First-principles data

Calculations on Cr3Si-type Nb3Si (r2SCAN-relaxed structure) with LAK (remark: the lattice has imaginary phonons at 295 K in one or more functionals) yield a ρ₀λ product (constant mean free path approximation) of 9.35 ×10⁻¹⁶ Ω m². With LAK, we obtain for the Sc-Ni-Sn compound ScNiSn in Pnma (relaxed using the r2SCAN functional, b the shortest axis and c the longest) a ρ₀λ product along a (constant mean free path approximation) of 17.7 ×10⁻¹⁶ Ω m², a (ρ₀λ)_b, constant mean free path of 13.3 ×10⁻¹⁶ Ω m², a resistivity–mean free path product for transport along c, constant-λ approximation of 27.6 ×10⁻¹⁶ Ω m² and a ρλ product (constant mean free path, from the direction-averaged conductivity) of 17.9 ×10⁻¹⁶ Ω m². With LAK, we obtain for titanium aluminum carbide (Ti3AlC2) in P63/mmc (r2SCAN-relaxed structure) a ρ₀λ product along a (constant mean free path approximation) of 15.0 ×10⁻¹⁶ Ω m², a resistivity–mean free path product for transport along c, constant-λ approximation of 67.1 ×10⁻¹⁶ Ω m² and a ρλ product (constant mean free path, from the direction-averaged conductivity) of 20.2 ×10⁻¹⁶ Ω m². Calculations on LiGe in I41/amd (r2SCAN structure) with r2SCAN yield a ρ₀λ product along a (constant mean free path approximation) of 17.2 ×10⁻¹⁶ Ω m², a resistivity–mean free path product for transport along c, constant-λ approximation of 21.1 ×10⁻¹⁶ Ω m² and a ρλ product (constant mean free path, from the direction-averaged conductivity) of 18.3 ×10⁻¹⁶ Ω m². With r2SCAN, we obtain for yttrium nickel boride (Y3Ni7B2) in P63/mmc (r2SCAN-relaxed structure) a ρ₀λ product along a (constant mean free path approximation) of 20.7 ×10⁻¹⁶ Ω m², a resistivity–mean free path product for transport along c, constant-λ approximation of 17.8 ×10⁻¹⁶ Ω m² and a ρλ product (constant mean free path, from the direction-averaged conductivity) of 19.6 ×10⁻¹⁶ Ω m². With PBEsol, we obtain for lutetium rhodium boride (LuRh3B2) in P6/mmm (remark: not checked against measurements) a ρ₀λ product along a (constant mean free path approximation) of 32.2 ×10⁻¹⁶ Ω m², a resistivity–mean free path product for transport along c, constant-λ approximation of 5.60 ×10⁻¹⁶ Ω m² and a product of bulk resistivity and electron mean free path, averaged over current directions, with constant mean free path of 12.5 ×10⁻¹⁶ Ω m². Calculations on Ni3Mg2Si Laves phase with r2SCAN (remark: not checked against measurements) yield a ρ₀λ product along a (constant mean free path approximation) of 27.8 ×10⁻¹⁶ Ω m², a resistivity–mean free path product for transport along c, constant-λ approximation of 8.89 ×10⁻¹⁶ Ω m² and a product of bulk resistivity and electron mean free path, averaged over current directions, with constant mean free path of 16.3 ×10⁻¹⁶ Ω m². Calculations on HfNi2Si2 in I4/mmm with PBEsol (remark: not checked against measurements) yield a ρ₀λ product along a (constant mean free path approximation) of 11.7 ×10⁻¹⁶ Ω m², a resistivity–mean free path product for transport along c, constant-λ approximation of 7.14 ×10⁻¹⁶ Ω m² and a product of bulk resistivity and electron mean free path, averaged over current directions, with constant mean free path of 9.63 ×10⁻¹⁶ Ω m². Calculations on molybdenum telluride (Mo3Te4) in R-3 (r2SCAN-relaxed structure) with PBEsol yield a ρ₀λ product along a (constant mean free path approximation) of 78.6 ×10⁻¹⁶ Ω m², a resistivity–mean free path product for transport along c, constant-λ approximation of 140 ×10⁻¹⁶ Ω m² and a ρλ product (constant mean free path, from the direction-averaged conductivity) of 92.1 ×10⁻¹⁶ Ω m². With r2SCAN+SOC, we obtain for TiAl3-type Pd3Ta (remark: not checked against measurements) a ρ₀λ product along a (constant mean free path approximation) of 14.0 ×10⁻¹⁶ Ω m², a resistivity–mean free path product for transport along c, constant-λ approximation of 18.8 ×10⁻¹⁶ Ω m² and a product of bulk resistivity and electron mean free path, averaged over current directions, with constant mean free path of 15.3 ×10⁻¹⁶ Ω m². Calculations on LiAg in I41/amd (r2SCAN structure) with LAK (remark: the lattice has imaginary phonons at 295 K in one or more functionals) yield a ρ₀λ product along a (constant mean free path approximation) of 10.4 ×10⁻¹⁶ Ω m², a resistivity–mean free path product for transport along c, constant-λ approximation of 10.6 ×10⁻¹⁶ Ω m² and a ρλ product (constant mean free path, from the direction-averaged conductivity) of 10.5 ×10⁻¹⁶ Ω m². With HSE06, we obtain for YTe2 in P4/nmm (r2SCAN structure) (remark: without dispersion, so weakly bound layers or chains may lie too far apart) a ρ₀λ product along a (constant mean free path approximation) of 18.3 ×10⁻¹⁶ Ω m², a resistivity–mean free path product for transport along c, constant-λ approximation of 13400 ×10⁻¹⁶ Ω m² and a ρλ product (constant mean free path, from the direction-averaged conductivity) of 27.4 ×10⁻¹⁶ Ω m². Calculations on TaBe2 in Fd-3m (r2SCAN structure) with LAK yield a ρ₀λ product (constant mean free path approximation) of 15.5 ×10⁻¹⁶ Ω m². With r2SCAN+SOC, we obtain for Pt3Sb2 in Ibam (r2SCAN structure, axes c < a < b) a ρ₀λ product along a (constant mean free path approximation) of 28.6 ×10⁻¹⁶ Ω m², a (ρ₀λ)_b, constant mean free path of 22.8 ×10⁻¹⁶ Ω m², a resistivity–mean free path product for transport along c, constant-λ approximation of 24.6 ×10⁻¹⁶ Ω m² and a ρλ product (constant mean free path, from the direction-averaged conductivity) of 25.1 ×10⁻¹⁶ Ω m². Calculations on Rh2Si in Pnma with HSE06 (remark: not checked against measurements; this method has a lower state, which isn't used) yield a ρ₀λ product along a (constant mean free path approximation) of 18.2 ×10⁻¹⁶ Ω m², a (ρ₀λ)_b, constant mean free path of 17.5 ×10⁻¹⁶ Ω m², a resistivity–mean free path product for transport along c, constant-λ approximation of 13.4 ×10⁻¹⁶ Ω m² and a product of bulk resistivity and electron mean free path, averaged over current directions, with constant mean free path of 16.1 ×10⁻¹⁶ Ω m². Calculations on CrB-type AlHf in Cmcm with TASK (remark: not checked against measurements) yield a ρ₀λ product along a (constant mean free path approximation) of 7.12 ×10⁻¹⁶ Ω m², a (ρ₀λ)_b, constant mean free path of 21.1 ×10⁻¹⁶ Ω m², a resistivity–mean free path product for transport along c, constant-λ approximation of 19.9 ×10⁻¹⁶ Ω m² and a product of bulk resistivity and electron mean free path, averaged over current directions, with constant mean free path of 12.6 ×10⁻¹⁶ Ω m².